Simulation summary

* clean (110)-oriented RuAl surface, surface Ru atom (bonded to 6 Al and 4 Ru, and to Si of the adsorbate; 0.1 Å above the adsorbate-free surface's top heavy atom; one of 2 alike) beside intact adsorbed SiH2, θ = 1.00 nm⁻²: r2SCAN ΔSCF on r2SCAN+rVV10 geometries (remark: its lab check passed, but had no case like this; at best metastable, as a reacted form is lower) Ru 3d5/2 binding energy shift relative to the substrate peak 0.14 eV, Ru 3d5/2 initial-state shift vs. the substrate line 0.17 eV, final-state term of ΔE_B(Ru 3d5/2) relative to the substrate peak -0.03 eV